First-principles data

compound  space group  system  method  remark  result
Si2N2O  Cmc21  O on N's site, net spin 0 μB at charge +1 and 1 μB at charge 0  DD-r2SCAN  one charge is never the lowest (negative U); such values missed their lab check  vertical optical ionization energy, electron to the conduction band, initial charge state 0 5.68 eV; vertical optical emission energy, defect to valence band, charge 0 before capture 2.37 eV
polar Pca2_1 Hf0.5Zr0.5O2(111) slab between the (0001) faces of two ruthenium electrodes shorted together  -  6 cation planes thick, ordered alloy, hcp Ru strained to fit the film, abrupt single-domain model, polarization counted from cubic fluorite, with Pt in place of the metal of the electrode's first plane at its top interface, polarized toward the top interface, planes counted from the interface that the polarization points away from  r2SCAN+rVV10  not checked against measurements  average cation charge from Bader analysis in cation layer 1 2.57 e; average cation charge from Bader analysis in cation layer 2 2.67 e; average cation charge from Bader analysis in cation layer 3 2.67 e; average cation charge from Bader analysis in cation layer 4 2.67 e; average cation charge from Bader analysis in cation layer 5 2.67 e; average cation charge from Bader analysis in cation layer 6 2.58 e
SiMe4 adsorbed on bare rutile SnO2(110)  -  coverage 0.78 per nm², reacted: split into SiC3H9 (on O) and CH3O (with O from the surface, unbound), 1 Si-C bond opened  r2SCAN+rVV10  not checked against measurements; electrons probably enter the slab's conduction band, so it's sensitive to the cell and method; depends on the slab's thickness; other products may be lower  E_ads for reactive adsorption from the gas phase (negative if exothermic) -0.56 eV
MoF6/TiN(111) (Ti-terminated, clean)  -  coverage 1.08 per nm², reacted: split into MoF2 (on Ti) and 4 × F (on Ti), 4 Mo-F bonds opened  rev-vdW-DF2  the same calculation in r2SCAN+rVV10 missed its lab check; other products may be lower  E_ads for reactive adsorption from the gas phase (negative if exothermic) -11.54 eV
HCOOH* → CHOH* + O* on Mo(321) precovered with 3.0 (CH3)3CN/nm²  -  slab area 1.67 × 10⁻¹⁴ cm² per cell  RPBE//rev-vdW-DF2  not checked against measurements; the layer rearranges into a lower form than its reference; the layer has a lower arrangement that the search missed; the search may have missed a lower arrangement of the layer  reaction energy with each species adsorbed separately -1.21 eV
the aqueous cleavage of the Ge-O bond of Ge(OH)F2-OSiH3 (a cluster model of SiGe's oxide) by H2O2 (keeping its O-O bond)  -  3 further explicit waters, etchant at 1 mol/L, associative path  LC-ωPBE-D3(BJ)/SMD//B3LYP-D4  this method missed its lab check  G(INT4, adduct) − G(separated reactants) at 25 °C 23.1 kJ mol⁻¹; ΔG of TS5 (Ge–O cleavage) vs. separated reactants at 25 °C 39.7 kJ mol⁻¹; free energy of the product complex with respect to the isolated reactants at 25 °C 26.1 kJ mol⁻¹
4H-SiC  P63mc  P on Si's site next to a vacancy of Si, on the hexagonal site of Si and the quasi-cubic site of Si, net spin 3 μB at charge 0 and 2 μB at charge -1, in a metastable form at charge -1  HISS  the spin is unsure; such values missed their lab check  structural relaxation energy of the q = 0 state from the atomic positions of the q = -1 state 0.42 eV; SHR in charge state 0, from the geometry of charge state -1 6.1; 1D effective phonon energy ħΩ, charge 0, 0/-1 CCD 61 meV; structural relaxation energy of the q = -1 state from the atomic positions of the q = 0 state 0.34 eV; SHR in charge state -1, from the geometry of charge state 0 5.0; 1D effective phonon energy ħΩ, charge -1, 0/-1 CCD 60 meV
atomic H adsorbed on Rh(111) precovered with 2.5 Me-amd per nm²  -  1.57 nm² cell, Me-amd: N,N'-dimethylacetamidinate  optB88-vdW//rev-vdW-DF2  the same calculation in rev-vdW-DF2 missed its lab check on clean surfaces  H2(g)-referenced formation energy -0.44 eV
RhSi  Pnma  free-standing 1.28 nm thick (001) film, 16 atomic layers, both faces Si-terminated and cut 0.93 Å above the next Rh layer, 300 K, current along [100]  PBEsol + non-self-consistent spin-orbit coupling on rescaled r2SCAN geometries  not checked against measurements  Sharvin conductance per width GSh/W at a Fermi-level offset of -0.2 eV 2.76 G₀/nm; Sharvin conductance per width GSh/W at a Fermi-level offset of -0.1 eV 2.57 G₀/nm; Sharvin conductance per width GSh/W at a Fermi-level offset of +0.1 eV 3.30 G₀/nm; Sharvin conductance per width GSh/W at a Fermi-level offset of +0.2 eV 3.63 G₀/nm
amorphous multicomponent oxide with In, Ga and Zn cations in a mole ratio of 3:1:2  -  O atom (bonded to 2 In and 2 Zn; 3.36 Å from the defect) at interstitial H (charge +1; as a hydroxyl; nearest metals Zn at 2.4 Å, Zn at 2.5 Å, Zn at 2.7 Å, Zn at 2.8 Å and Ga at 3.1 Å)  DFT-r2SCAN  such values missed their lab check; a learned potential made the glass; the sign means little, as η is near 1  ¹⁷O quadrupole coupling C_Q (eQV_zz/h) 2.13 MHz; electric-field-gradient (EFG) asymmetry η 0.97
bare θ-TaN(0001), ending in Ta  -  ordered monolayer of the phosphonic acid C6H7O3P (R-PO(OH)2 → RPO3H* + ½ H2, R = phenyl), 3.36 molecules per nm², 1 per cell  BEEF-vdW on rev-vdW-DF2 geometries  this kind of calculation missed its lab check; such changes were mostly too negative; a packing that reacted further is lower, so the layer may not last  ΔΦ -3.03 eV
the gas-phase protolysis Ta(NH2)3I2 + NH3 → Ta(NH2)4I + HI  -  -  PW6B95-D3(BJ)//ωB97X-D3(BJ)  the same calculation in ωB97M-V missed its lab check on activation energies; the saddle lies below the separated products  ΔH‡(298 K) relative to separated reactants on the singlet surface 32.8 kJ mol⁻¹